Calculations on CuSc2InS4 in P2/m with r2SCAN+rVV10 yield a theoretical E_gap of 0.85 eV. With DFT-HSE06, we obtain for Ba12Sr5PtU6O36 in P-1 a theoretical E_gap of 3.24 eV. With an optimally tuned hybrid with spin-orbit coupling, we obtain for Th3SbN3 in C2/m a theoretical E_gap of 1.20 eV. Calculations on CdZnTe2 in I-42d with DD-r2SCANH with spin-orbit coupling yield a theoretical E_gap of 1.78 eV.